Calculated properties

Crystal, Case, Functional, Remark, Result
the reaction Ru(C2H5)Cl(CO)3* → Ru(C2H4)Cl(CO)3* + H* on Al/Ru-terminated RuAl(110), -, r2SCAN+rVV10//rev-vdW-DF2, this method puts whole depositions too far uphill; a ligand is bound by another atom than usual; the slab's lower magnetic state isn't used, "reaction energy E_rxn, non-interacting separate adsorbates -0.49 eV"
the reaction CN* → C* + N* on Ir(111) precovered with 5.8 N per nm², 1.03 nm² cell, RPBE//rev-vdW-DF2, not checked against measurements, "reaction energy E_rxn, non-interacting separate adsorbates 1.50 eV"
the reaction CHCHCHCHCH* → CHCHCHCHC* + H* on Si-terminated Mo5Si3(110), -, optB88-vdW//rev-vdW-DF2, not checked against measurements, "reaction energy E_rxn, non-interacting separate adsorbates 0.02 eV"
elementary step CH2CH(CH)O* + * → CHCH(CH)O* + H* on Rh(100), -, rev-vdW-DF2, not checked against measurements, "reaction energy E_rxn, non-interacting separate adsorbates 0.09 eV"
the reaction cyclo[C(CHCH3)CHCHCHCH]* → cyclo[C(CHCH2)CHCHCHCH]* + H* on Al-terminated Ni2Al3(10-11), -, RPBE//rev-vdW-DF2, not checked against measurements, "reaction energy E_rxn, non-interacting separate adsorbates -0.08 eV"
Re(0001) whose terrace holds 3.8 Cl atoms per nm², "etch step *ReCl2 + *Cl → ReCl3(g) (the Re is an adatom, and takes Cl from the terrace), A = 1.05 nm² per surface cell", r2SCAN+rVV10, not checked against measurements; the open-shell product is less sure, net reaction energy after product desorption 6.26 eV; E_des of the gaseous product 5.39 eV
reaction Si2H6* → SiH3SiH2* + H* on Si-terminated IrSi(011) (axes b < a < c) precovered with 4.4 PF3 per nm², lateral cell area: 1.57 nm², rev-vdW-DF2, not checked against measurements; the surface itself rearranges; a bond is so stretched that an adsorbate may be little more than its pieces, "reaction energy E_rxn, non-interacting separate adsorbates -0.59 eV"
elementary step AlCl3* + * → AlCl2* + Cl* on Ni(111), -, r2SCAN+rVV10//rev-vdW-DF2, this method puts whole depositions too far uphill, "reaction energy E_rxn, non-interacting separate adsorbates -0.22 eV"
AlH(CH3)2* → Al(CH3)2* + H* on Al/Ni-terminated NiAl(110) with 5.3 preadsorbed CH3 per nm², lateral cell area: 0.94 nm², rev-vdW-DF2, this method puts whole depositions too far uphill, "reaction energy E_rxn, non-interacting separate adsorbates -0.03 eV"
fluorine-passivated Si0.5Ge0.5(100)-2×1 surface with a single F bonded to every dimer atom, "etch step (*Ge)(*GeF)(*Si)SiF + H(g) → (*GeF)(*Si)SiHF + *Ge• (H• breaking the Si-Ge back bond, from the Si side), at a site with one Si that starts bonded to F at 1.59, Si at 2.35, Ge at 2.39 and Ge at 2.47 Å, whose 2.39 Å bond breaks, 1.22 nm² cell", rev-vdW-DF2//r2SCAN+rVV10, not checked against measurements; one random arrangement of the alloy, energy of the product state with respect to the non-interacting reactants -1.38 eV
the reaction Hf(N(CH3)2)3Cp(NH)* → Hf(N(CH3)2)2Cp(NH)* + N(CH3)2* on Hf/N-terminated HfN(100), -, RPBE//rev-vdW-DF2, this method puts whole depositions too far uphill, "reaction energy E_rxn, non-interacting separate adsorbates -0.87 eV"
hydrogenated amorphous silicon carbide (SiC:H) with 42% H (modelled as Si40C44H60), "reaction Si-C + CH3OH → Si-OCH3 + H-C of one molecule with one Si-C bond, lowest found in a search over such bonds", r2SCAN+rVV10, this method missed its lab check on reaction energies; the glass is a bond-switching model, ΔEr with respect to the isolated gas molecule and the empty glass host (exothermic if < 0) -1.73 eV
surface reaction Al(C2H5)Cl2* → AlCl2* + C2H5* on θ-phase CuAl2(101) (Al/Cu termination), -, optB88-vdW//rev-vdW-DF2, this method puts whole depositions too far uphill, "reaction energy E_rxn, non-interacting separate adsorbates 0.23 eV"
Nb2O5 (amorphous), "reaction Nb-O + NH3 → Nb-NH2 + H-O of one molecule with one Nb-O bond, for one representative 2 Å Nb–O bond, attacked Nb coordinated by 6 O, leaving O by 2 Nb, Nb–O–Nb angle 148°", PBE0-D3(BJ) on r2SCAN+rVV10 geometries, the same calculation in r2SCAN+rVV10 missed its lab check on reaction energies; a learned potential made the glass; other bonds change too; the search is unsure in glasses with a metal; the attacked bond doesn't fully break, ΔEr with respect to the isolated gas molecule and the empty glass host (exothermic if < 0) 0.44 eV
elementary step Si2H6* → SiH3SiH2* + H* on F-covered Mo(110) with 7.1 preadsorbed F atoms per nm², lateral cell area: 1.12 nm², optB88-vdW//rev-vdW-DF2, "not checked against measurements; the layer rearranges into a higher form than its reference, and a lower one may exist; an adsorbate has partly split; an adsorbed state may be short-lived; it may split as it lands", "reaction energy E_rxn, non-interacting separate adsorbates -0.04 eV"
β-Si3N4(0001) with 6.0 NH2 and 6.0 NH per nm², "reaction N-SiHCl2* + NH2 → N-SiCl2(NH2)* + H (ligand's substitution by a radical; following N-H* + SiHCl3 → N-SiHCl2* + HCl; the grafted Si is bonded to one NH of the surface), 1.50 nm² cell", ωB97M-V//r2SCAN+rVV10, not checked against measurements, energy of the separated products relative to the separated reactants -0.88 eV
N2H4* dissociation to 2 NH2* on Ru(0001) pre-covered with 5.9 Cl atoms/nm², lateral cell area: 1.02 nm², rev-vdW-DF2, not checked against measurements, "reaction energy E_rxn, non-interacting separate adsorbates -1.08 eV"
AlFI* → AlI* + F* on the Al-terminated D0₂₃ ZrAl3(110) surface, -, RPBE//rev-vdW-DF2, this method puts whole depositions too far uphill, "reaction energy E_rxn, non-interacting separate adsorbates 0.21 eV"
otherwise H-passivated Ge(110) surface, "reaction Si2H5* + H* → SiH2* + SiH4(g) (elimination from an adsorbed fragment; the group's SiH3 leaves with the other site's H) at two bonded surface atoms (Ge-Si2H5 and Ge-H), lateral cell area of 1.36 nm²", RPBE//r2SCAN+rVV10, not checked against measurements, reaction energy to the separated products at the best site found 1.21 eV
Ta(110) with 7.3 F per nm² on its terrace, "etch step *TaF3 + *F → TaF4(g) (the Ta is an adatom, and takes F from the terrace), 1.23 nm² cell", r2SCAN+rVV10, not checked against measurements, "reaction energy to the adsorbed products, before desorption -0.13 eV; reaction energy, final state the adsorbed product in its most stable form found -0.99 eV"
"Si(100)-(2×1), with one F on each dimer atom", "etch step (*Si)2(*SiF)SiF + F2(g) → (*Si)(*SiF)SiF2 + *SiF (F2 breaking the Si-Si back bond; biaxially strained by -2%), 1.14 nm² cell", HSE06-D3(BJ)//r2SCAN+rVV10, not checked against measurements, energy of the product state with respect to the non-interacting reactants -6.74 eV
the reaction SiH3Cl* → SiH2Cl* + H* on Co/Si-terminated CoSi(100) precovered with 3.4 CO per nm², 1.17 nm² cell, RPBE//rev-vdW-DF2, not checked against measurements; it may split as it lands, "reaction energy E_rxn, non-interacting separate adsorbates -0.02 eV"
α-cristobalite SiO2(101) surface with 4.9 single silanol groups/nm², "reaction O-GaEt2* + N2H4 → O-GaEt(NHNH2)* + C2H6 (co-reactant's ligand exchange; following O-H* + GaEt3 → O-GaEt2* + C2H6; the grafted Ga is bonded to one O and one OH of the surface), lateral cell size 1.63 nm²", r2SCAN+rVV10, not checked against measurements, "reaction energy with reactants and products at infinite separation -0.67 eV; overall reaction energy at the most favourable site found (isolated reactants → isolated products) -0.83 eV; reaction energy ΔEr before product desorption, referenced to the separated reactants -0.97 eV; gaseous product desorption energy 0.30 eV"
CaMgSi2O6 (amorphous), "reaction Ca-O + H2 → Ca-H + H-O of one molecule with one Ca-O bond, at one 2.24 Å bond picked for a low transition state, with the attacked Ca bonded to 5 O, and the leaving O to 1 Si, 1 Mg and 1 Ca at angles of 99° and 107° to the bond", rev-vdW-DF2 on r2SCAN+rVV10 geometries, the same calculation in r2SCAN+rVV10 missed its lab check on reaction energies; a learned potential made the glass; other bonds change too; the search is unsure in glasses with a metal; the attacked bond doesn't fully break, ΔEr with respect to the isolated gas molecule and the empty glass host (exothermic if < 0) 0.86 eV